First-principles data

Calculations on tungsten in an interstitial position (W_i) in TaN in P-62m, hexagonal with DFT (r2SCAN) (remark: not checked against measurements; may not be converged with the cell's size) yield a solution energy (against bulk W) of 10.50 eV.

Calculations on Mo on Ni's site in NiSi2 in Fm-3m with optB86b-vdW on r2SCAN geometries (remark: not checked against measurements) yield a solution energy (against bulk Mo and bulk Ni) of 1.64 eV.

With DFT (r2SCAN), we obtain for La interstitial in hydrogenated amorphous silicon carbonitride (a-SiCN:H, 21 at.% H) (charge +3, Fermi level at the gap centre, ⟨lowest-energy site⟩ averaged over the simulation cells) (remark: not checked against measurements; the glass is a bond-switching model; the guest binds to a flaw of the glass in some cells; the glass settled further in some cells) a solution energy (against bulk La) of -0.64 eV and a solution energy (against a free La atom) of -4.56 eV.

With PBEsol on r2SCAN geometries, we obtain for a zinc dopant on an iridium site (ZnIr) in IrO2 in P4_2/mnm, tetragonal (element-rich limits at μi = μi(pure element) or where a vacancy formation energy reaches zero, other compounds neglected) (remark: not checked against measurements) a solution energy (Ir-rich, Zn from bulk Zn) of -1.00 eV and a solution energy (O-rich, Zn from bulk Zn) of -3.65 eV.

Calculations on platinum in an interstitial position (Pt_i) in Ti2CN in I4_1/amd, tetragonal (atomically ordered alloy) with RPBE on r2SCAN geometries (remark: not checked against measurements; it pushes an atom of N off its site) yield a solution energy (against bulk Pt) of 8.56 eV.

With rev-vdW-DF2 on r2SCAN+rVV10 geometries, we obtain for one Kr atom in amorphous SnO2 (at one cell's lowest site, centred 1.43 Å from the nearest atom of the undisturbed glass, closest contact Kr to O 2.61 Å) (remark: not checked against measurements; a learned potential made the glass; bonds of the glass change) a solution energy (from the free gas, negative if bound) of 2.89 eV.

Calculations on a beryllium dopant on a boron site (BeB) in NbB2 in P6/mmm, hexagonal with RPBE on r2SCAN geometries (remark: not checked against measurements) yield a solution energy (against bulk Be and bulk B) of 0.00 eV.

With DFT (r2SCAN), we obtain for a titanium dopant on a niobium site (TiNb) in Nb2N in P-31m, trigonal (element-rich limits at μi = μi(pure element) or where a vacancy formation energy reaches zero, other compounds neglected) (remark: not checked against measurements) a solution energy (Nb-rich, Ti from bulk Ti) of -0.77 eV and a solution energy (N-rich, Ti from bulk Ti) of -2.34 eV.

Calculations on a cobalt dopant on a ruthenium site (CoRu) in RuSi in Pm-3m, cubic (element-rich limits at μi = μi(pure element) or where a vacancy formation energy reaches zero, other compounds neglected) with RPBE on r2SCAN geometries (remark: not checked against measurements; a structure wasn't relaxed in its final electronic state) yield a solution energy (Ru-rich, Co from bulk Co) of 0.16 eV and a solution energy (Si-rich, Co from bulk Co) of -0.31 eV.

Calculations on cobalt interstitial in amorphous La2Hf2O7 (charge +2, Fermi level at the gap centre, ⟨lowest-energy site⟩ averaged over the simulation cells) with r2SCAN+rVV10 on r2SCAN geometries (remark: not checked against measurements; a learned potential made the glass; the glass settled further in some cells) yield a solution energy (against bulk Co) of 0.58 eV and a solution energy (against a free Co atom) of -4.31 eV.

Calculations on interstitial Ge in Ni2Si in Pnma with optB86b-vdW on r2SCAN geometries (remark: not checked against measurements; it pushes an atom of Si off its site) yield a solution energy (against bulk Ge) of 4.02 eV.

Calculations on Ir on V's site in V2N in P-31m with RPBE on r2SCAN geometries (remark: not checked against measurements) yield a solution energy (against bulk Ir and bulk V) of 2.60 eV.